formula	space group	theory	width of hyperbolic range [eV]	mean interband ε2 from 800 to 2500 nm
Cu2Ge2MgSr	P-3m1, no. 164	r2SCAN meta-GGA	0.00	18
Ni2RuRh2	P-3m1	r2SCAN meta-GGA	0.00	98
PtCuGa	P3m1	r2SCAN meta-GGA	0.61	19
Ca2Pd2Ag	C2/c	r2SCAN meta-GGA	0.00	29
Zr4RhZn	I422	r2SCAN meta-GGA	0.00	65
Ag3Mg3Rh2	P-62m, no. 189	r2SCAN meta-GGA	0.00	33
Ga2Mg4Zn	Cmcm, no. 63	r2SCAN meta-GGA	0.00	75
GaLa4Mg3	P4/mmm, no. 123	r2SCAN meta-GGA	0.00	38
AlGa3La2Ni4	P-4m2, no. 115	r2SCAN meta-GGA	0.00	40
anti-cotunnite Mg2Sn	-	r2SCAN meta-GGA	0.03	12
ZrTa	P4/nmm	r2SCAN meta-GGA	0.00	51
IrSc3Te2Zr3	P-62m, no. 189	r2SCAN meta-GGA	0.00	36